With GGA-PBEsol, we obtain for NbMn4Mo5 (P4/mmm) a lowest optical phonon at the zone centre (negative if imaginary) of 54.22 cm⁻¹.